With r2SCAN, we obtain for the AsCTi2 (11-20) surface in R-3m (thickness t = 4.8 Å) an avg. NN distance rNN of 2.240 Å, a slab thickness d between the centres of the outermost atoms of 4.117 Å and a smallest interatomic separation of 2.085 Å.

With SevenNet-l3i5 (machine-learned potential), we obtain for Ba3Bi4Sc2 in C2/m a volume per atom of 38 A^3/atom.

Calculations on neutral N in an interstitial position in Fe9NiPdPt in Amm2 (cell size N_atoms = 24) with PBEsol yield a maximum displacement of a host atom from its unrelaxed position of 0.081 Å.

Calculations on a Mg-on-Al substitution (site 2 of 2) in Al2SrTe4 in P4/nbm (site fraction 1/8) with r2SCAN yield a substitutional energy of 0.3 eV.

With PBE0, we obtain for beta-gallium monosulfide a calculated largest gap near EF of 3.083 eV and a calculated highest occupied to lowest unoccupied eigenvalue gap of 3.083 eV. As measured, it has a band gap of 2.5 eV.

Calculations on RhNiSi2 in P4mm with r2SCAN yield a unit-cell edge length a of 3.176 Å and a unit-cell edge length c of 4.914 Å.

Calculations on the Bi2HgSn (110) surface in Fm-3m (thickness t = 13.5 Å) with HISS+SOC (remark: doubtful) yield a DOS within ~0.2 eV of EF of 0.387 states/eV per atom.

With LDA+U, we obtain for NaCuZr2F11 in P-1 a largest on-site spin moment of 0.803 μB.

Calculations on the ordered LiBr0.5I0.5 (110) surface in I-42d (thickness t = 8.6 Å) with r2SCAN+D4 yield a VBM depth below vacuum of 7.0 eV.

Calculations on the uranium nitride chloride (100) surface in P4/nmm (thickness t = 11.4 Å) with r2SCAN (remark: doubtful) yield a DOS within ~0.2 eV of EF of 0.418 states/eV per atom and a spin polarisation of the electronic states near the Fermi level of 100 %.

Calculations on the ordered Ca2NCl0.5I0.5 (11-20) surface in R-3m (thickness t = 9.2 Å) with LDA yield an EA of 1.9 eV.

Calculations on a neutral O monovacancy (site 1 of 3) in a sheet of arsenious oxide (cell size N_atoms = 20) with BLYP yield a calculated largest gap near EF of 2.801 eV and a calculated highest occupied to lowest unoccupied eigenvalue gap of 2.801 eV.

Calculations on Bi2SnZn in I-42d with r2SCAN+rVV10 yield a DOS within ~0.4 eV of EF of 0.103 states/eV per atom.

Calculations on ordered Hg0.8Zn0.2Se0.2Te0.8 in I-4 with r2SCAN yield a unit-cell edge length a of 10.11 Å and a unit-cell edge length c of 6.412 Å.

Calculations on AuLaYZn in P4mm with PET-MAD-S 1.6 (machine-learned potential) yield a volume per atom of 25 A^3/atom.

With SOGGA, we obtain for Br2CaClIn in Cmcm (remark: doubtful: it includes the strain energy of another functional's geometry) a ΔEf of -1.6 eV per atom.

Calculations on neutral N in an interstitial position in Ba2Ge4Rh5 in Fmmm (cell size N_atoms = 33) with AM05 yield a DOS within ~0.4 eV of EF of 0.396 states/eV per atom.

With PBEsol, we obtain for AsAuCs5P in R3m (remark: doubtful) an average high-frequency dielectric constant of 7.929 and a mean long-wavelength refractive index of 2.816.

Calculations on neutral He in an interstitial position in potassium hexafluoroiridate(IV) in P-3m1 (cell size N_atoms = 27) with GW (G0W0 from r2SCAN) yield a calculated highest occupied to lowest unoccupied eigenvalue gap of 3.256 eV.

With PBEsol, we obtain for ordered Ba2AuS2Br0.5Cl0.5 in P2/m (remark: doubtful: the cell and its end members may not have kept one structure) an excess enthalpy over a mechanical mixture of R-3m Ba2AuS2Br and R-3m Ba2AuS2Cl of 1.432 meV/atom.

With PET-OMAD-S (machine-learned potential), we obtain for an As-on-Si substitution (site 4 of 5) in C7Si5 in Pmm2 (site fraction 1/20) a substitutional energy of 3.0 eV.

Calculations on the Fe4Ni (10-11) surface in R-3m (thickness t = 6.3 Å) with r2SCAN yield a magnetization M of 2.5 μ_B/atom.

With HSE12s, we obtain for the BiPt2Sn (11-20) surface in P-6m2 (thickness t = 8.5 Å) (remark: doubtful: it includes the strain energy of another functional's geometry) a surface energy γ of 0.9 J/m².

Calculations on the (11-20) surface of LiNbO3-type MgTiO3 in R3c (5.1 Å film) with HSE06 yield a calculated E_gap of 5.0 eV. In experiments on bulk MgTiO3 (R-3), the band gap is 3.7 eV (298 K).

Calculations on the CaO3 (100) surface in Aea2 (thickness t = 11.3 Å) with HSE06 yield a calculated E_gap of 4.6 eV.

With HSE06, we obtain for the (100) surface of CdSnO3 in Pnma (11.2 Å film) an EA of 4.8 eV.

Calculations on a neutral Ag monovacancy in AgAl4Cu2Ir in P3m1 (cell size N_atoms = 32) with HSE06 yield a DOS within ~0.4 eV of EF of 0.203 states/eV per atom.

With r2SCAN+rVV10, we obtain for CoNi2Te2 in Ibam a ΔEf of 0.0 eV per atom.

With PBEsol, we obtain for the NbPt2 (110) surface in I4/mmm (thickness t = 4.8 Å) an E_vac − EF of 4.8 eV.

Calculations on a S-on-O substitution (site 4 of 6) in MnO2Rb in P-1 (site fraction 1/12) with PBEsol (remark: not the ground state) yield a net μ_spin per cell of 24 μB and a largest on-site spin moment of 3.232 μB.

Calculations on Zr substituting for Sc (next to 5 Cl and 1 Co) in Sc7CoCl12 in R-3 (1 in 14) with r2SCAN yield a substitutional energy of 0.8 eV.

Calculations on Cu4Pd5Pt in P2/m with HSE06 yield a ΔEf of -0.1 eV per atom.